Simulation summary

Calculations on the (001) surface of cubic RuTe2 (Pa-3, #205) (slab thickness = 6.5 Å) with DFT (PBE) yield an average distance from each atom to its closest neighbor of 2.586 Å, a film thickness measured between the outermost atomic centers of 4.795 Å and a minimum atomic pair distance r_min of 2.574 Å.
Calculations on the (110) surface of cubic InN (slab thickness = 8.9 Å) with DFT (PBE) yield an average distance from each atom to its closest neighbor of 2.136 Å, a film thickness measured between the outermost atomic centers of 7.234 Å and a minimum atomic pair distance r_min of 2.078 Å.
With DFT (PBEsol), we obtain for the (11-20) surface of trigonal AsCd2Cl (P3m1, #156) (slab thickness = 6.6 Å) an average distance from each atom to its closest neighbor of 2.552 Å, a film thickness measured between the outermost atomic centers of 5.098 Å and a minimum atomic pair distance r_min of 2.503 Å.
With DFT (PBEsol), we obtain for the (10-10) surface of trigonal NTa2 (P-31m, #162) (slab thickness = 9.1 Å) an average distance from each atom to its closest neighbor of 2.091 Å, a film thickness measured between the outermost atomic centers of 7.596 Å and a minimum atomic pair distance r_min of 1.998 Å.
Calculations on the (100) surface of orthorhombic AuCoSi2 (Pmn21, #31) (slab thickness = 3.5 Å) with DFT (PBE) yield an average distance from each atom to its closest neighbor of 2.235 Å, a film thickness measured between the outermost atomic centers of 2.404 Å and a minimum atomic pair distance r_min of 2.136 Å.
With DFT (PBEsol), we obtain for the (110) surface of cubic NbO (Pm-3m, #221) (slab thickness = 7.9 Å) an average distance from each atom to its closest neighbor of 2.052 Å, a film thickness measured between the outermost atomic centers of 6.003 Å and a minimum atomic pair distance r_min of 2.028 Å.
With DFT (PBE), we obtain for a (001)-oriented slab of CNb (thickness ~9 Å, Mo replacing the outermost Nb atoms) an average distance from each atom to its closest neighbor of 2.135 Å, a thickness between the outermost atoms of 6.721 Å and a distance from a substituent to the closest unsubstituted atom of the slab of 2.025 Å.
With DFT (PBEsol), we obtain for the (010) surface of monoclinic OTi (slab thickness = 4.1 Å) an average distance from each atom to its closest neighbor of 2.018 Å, a film thickness measured between the outermost atomic centers of 2.458 Å and a minimum atomic pair distance r_min of 2.010 Å.
With DFT (PBEsol), we obtain for the (11-20) surface of trigonal ordered Cd0.5Hg0.5Te (P3m1, #156) (slab thickness = 4.6 Å) an average distance from each atom to its closest neighbor of 2.726 Å, a film thickness measured between the outermost atomic centers of 2.796 Å and a minimum atomic pair distance r_min of 2.725 Å.
With DFT (PBEsol), we obtain for the (11-20) surface of trigonal Ge3SSeTe (P3m1, #156) (slab thickness = 5.9 Å) an average distance from each atom to its closest neighbor of 2.478 Å, a film thickness measured between the outermost atomic centers of 4.135 Å and a minimum atomic pair distance r_min of 2.218 Å.
With DFT (PBE), we obtain for the (110) surface of tetragonal WSi2 (I4/mmm) (9.1 Å film) an average distance from each atom to its closest neighbor of 2.535 Å, a film thickness measured between the outermost atomic centers of 6.969 Å and a minimum atomic pair distance r_min of 2.509 Å.
Calculations on the (100) surface of tetragonal O4TiV (I-4m2, #119) (slab thickness = 7.5 Å) with DFT (PBEsol) yield an average distance from each atom to its closest neighbor of 1.823 Å, a film thickness measured between the outermost atomic centers of 6.138 Å and a minimum atomic pair distance r_min of 1.724 Å.